Ga3AlSeTeS4 (space group Cm) was studied in BEEF-vdW (remark: doubtful: it includes the strain energy of another functional's geometry), where its energy of mixing from Ga3AlSeTe5 and Ga3AlSeS5 in the Cm structure equals 38.59 meV/atom.